DFT results

[PBEsol] MgPbSSe (11-20) (P-6m2), d_slab = 5.9 Å: E_vac − E_VBM = 4.91 eV
[HSE12] CdCl6Sn (10-10) (R-3), d_slab = 9.0 Å: E_vac − E_VBM = 8.70 eV
[PBEsol+D3] Al2GeTe (110) (I-42d), d_slab = 14.8 Å: E_vac − E_VBM = 4.82 eV
[r2SCAN+D3(BJ)-ATM] Mg2O3Sr (100) (Immm), d_slab = 5.0 Å: E_vac − E_VBM = 4.25 eV
[MVS] FSeZn (100) (C2), d_slab = 17.0 Å: E_vac − E_VBM = 6.06 eV
[HISS] AgCl3Mg (11-20) (R-3), d_slab = 13.0 Å: E_vac − E_VBM = 8.50 eV
[HISS+SOC] ordered CsYS1.5Te0.5 (11-20) (P3m1), d_slab = 4.1 Å: E_vac − E_VBM = 5.29 eV
[r2SCAN+rVV10] 2H-S2Sn, nanosheet, layer count 5: E_vac − E_VBM = 7.02 eV; vs lab value: S2Sn (P-3m1): ionisation energy 6.54 eV
[HISS] Se2V, nanosheet: E_vac − E_VBM = 6.49 eV
[HSEsol] GaAl2As3 (P63mc), (10-10) surface, 3.5 Å film: E_vac − E_VBM = 6.07 eV
[PBEsol] ordered LiTe0.5S1.5 (001) (P21/c), d_slab = 11.5 Å: E_vac − E_VBM = 5.48 eV
[HSE06] GaSbSr (010) (Pnma), d_slab = 9.7 Å: E_vac − E_VBM = 3.70 eV
[r2SCAN] Mn2CoO6, sheet: E_vac − E_VBM = 8.47 eV
[r2SCAN+SOC] Bi2In3SbTe9 (Cm), nanosheet, layer count 2 (remark: doubtful): E_vac − E_VBM = 5.15 eV
[LDA] ordered Sn0.5Ge0.25Si0.25 (010) (P21/m), 6.4-Å-thick slab passivated with hydrogen: E_vac − E_VBM = 4.80 eV
[r2SCAN] Cu2Li2S4Ti (001) (I-42m), d_slab = 11.2 Å: E_vac − E_VBM = 3.92 eV
[rVV10] S3Se5Sn3Ti (Pm), nanosheet, layer count 2 (remark: doubtful): E_vac − E_VBM = 6.26 eV
[WC] I6InY, nanosheet: E_vac − E_VBM = 6.32 eV
[PBEsol] Ca2I6Mn, S_I defect in a sheet, 1 in every 24 substituted: E_vac − E_VBM = 5.82 eV
[rSCAN] ClFRb (001) (I4/mmm), d_slab = 9.2 Å: E_vac − E_VBM = 6.08 eV
[r2SCAN+D3(BJ)] Al2As5B2In (11-20) (R3m), d_slab = 3.8 Å: E_vac − E_VBM = 5.66 eV
[PBEsol+D3] AgAlHg2Se4 (100) (I-42m), d_slab = 15.0 Å: E_vac − E_VBM = 5.76 eV
[BLYP] Cl6ReTl2 (111) (Fm-3m), d_slab = 5.6 Å (remark: not the ground state): E_vac − E_VBM = 5.25 eV
[r2SCAN] O8Pd3Zn2 (110) (C2/m), d_slab = 10.0 Å: E_vac − E_VBM = 6.62 eV
[HISS] In5NP3As (Cm), (010) surface, 4.0 Å film: E_vac − E_VBM = 6.23 eV
[HSE06] ordered Cd0.2Zn0.8S0.8Se0.2 (100) (I-4m2), d_slab = 5.8 Å: E_vac − E_VBM = 6.36 eV
[HSE06] tetragonal rutile O2V (110), d_slab = 12.8 Å: E_vac − E_VBM = 7.07 eV
[r2SCAN] Cl6MnTlV (11-20) (P312), d_slab = 6.3 Å: E_vac − E_VBM = 6.43 eV
[r2SCAN+rVV10] NiSeSi (010) (Pca21), d_slab = 11.4 Å: E_vac − E_VBM = 5.42 eV
[HSEsol+SOC] LaNbO4 (010) (P2/c), d_slab = 5.7 Å: E_vac − E_VBM = 7.81 eV
[LDA] F3Pb (001) (Fm-3m), d_slab = 9.0 Å: E_vac − E_VBM = 8.72 eV
[PBEsol] Sb2S3, sheet: E_vac − E_VBM = 5.37 eV